DFT results

Q: What does HISS+SOC give for HfZr3V4C6N2 (space group Pm) (remark: doubtful: it includes the strain energy of another functional's geometry)?
A: The energy of mixing from Hf2V2C3N and Zr2V2C3N in the R-3m structure is 2.161 meV/atom.